Computed values

According to DFT-HSE06, a (11-20) film of AgNiPt2 (≈8-Å-thick layer) has a density of states within about 0.2 eV of the Fermi level of 0.306 states/eV per atom, a spin polarisation near the Fermi level of -23.96 % and a largest spin moment on one atom of 1.436 μB. According to DFT-HSE06, the (010) face of monoclinic Nb3Ti2N5 [C2/m] (6.5 Å thick layer) has a density of states within about 0.2 eV of the Fermi level of 0.332 states/eV per atom. According to MS-PBEl, a neutral O interstitial in Ag3PSe4 [P-43n] (32-atom cell, from the pure elements) (remark: doubtful: it includes the strain energy of another functional's geometry) has a formation energy of 1.2 eV. According to r2SCAN+SOC, the (100) face of monoclinic Nb3Hf2C2N3 [C2/m] (9.2 Å thick layer) has a density of states within about 0.2 eV of the Fermi level of 0.489 states/eV per atom. According to DFT-r2SCAN, the (110) face of tetragonal Ag2PdY3 [P4/mmm] (10.0 Å thick layer) has a density of states within about 0.2 eV of the Fermi level of 0.780 states/eV per atom. According to BEEF-vdW, the (110) surface of Ni2P2O7 [C2/m] (9.9 Å film) (remark: not the ground state) has a magnetic moment of 0.4 μB per atom. According to DFT (LDA), O-site P (P_O) (site 6 of 7) in monoclinic Zr3PbO7 [P2_1/m] (1 out of 28) has a net spin moment of the cell of 1 μB and a largest spin moment on one atom of 0.558 μB. At the DFT-HSE06 level, cubic SnInCu [F-43m] shows a computed band gap of 0.0 eV. At the HISS level, HfTiMnRh [P4mm] shows a density of states within about 0.2 eV of the Fermi level of 0.117 states/eV per atom. According to DFT-HSE06, the (11-20) face of rhombohedral Zn2Hg3Te5 [R3m] (9.0 Å thick layer) has a computed smallest direct gap of 1.662 eV. At the DFT-PBEsol level, Ti-site Sc (Sc_Ti) in cubic Ir6Ti2B [Fm-3m] (1 out of 8) shows a density of states within about 0.4 eV of the Fermi level of 0.350 states/eV per atom. According to MACE-MPA-0 (machine-learned potential), the (110) face of tetragonal Rh3TaTi2 [P4/mmm] (6.2 Å thick layer) has a surface energy of 2.1 J/m². According to DFT-PBEsol, a neutral Al vacancy (V_Al) (site 3 of 3) in rhombohedral Al3GaAs4 [R3m] (-2% equibiaxial strain in (0001) ∥ cubic {111}, supercell size: 32 atoms) (remark: doubtful) has a net spin moment of the cell of 0.175 μB and a largest spin moment on one atom of 0.023 μB. At the DFT-HSE06 level, neutral antisite In on the Ga sublattice (In_Ga) (site 1 of 3) in rhombohedral Ga3In4N7 [R3m] (supercell size: 42 atoms) shows a computed widest gap near the Fermi level of 0.998 eV and a computed gap between filled and empty levels of 0.998 eV. According to DFT (LDA), S-site Sb (Sb_S) in 1T-vanadium disulfide (1 out of 18) (remark: doubtful) has a net spin moment of the cell of 3.371 μB. According to DFT-r2SCAN, a neutral As vacancy (V_As) (site 4 of 6) in monoclinic Al6GaAs6Sb [Cm] (supercell size: 42 atoms) has a mean outward shift of the defect site's first shell of neighbours of -0.220 Å and a largest shift of a host atom of 0.764 Å.